{"compound": "α-Al2O3", "space_group": "R-3c", "system": "N on O's site next to Si on Al's site, charge -2", "method": "r2SCAN meta-GGA", "remark": "such values missed their lab check, which had only other elements", "initial-state Al 2p core-level binding energy shift relative to the pristine crystal for an atom 2.4 Å from the defect center [eV]": -1.30, "initial-state Al 2p core-level binding energy shift relative to the pristine crystal for an atom 2.5 Å from the defect center [eV]": -1.04, "initial-state Al 2p core-level binding energy shift relative to the pristine crystal for an atom 2.7 Å from the defect center [eV]": -1.04, "initial-state Al 2p core-level binding energy shift relative to the pristine crystal for an atom 3.0 Å from the defect center [eV]": -0.93, "initial-state Al 2p core-level binding energy shift relative to the pristine crystal for an atom 3.3 Å from the defect center [eV]": -1.41}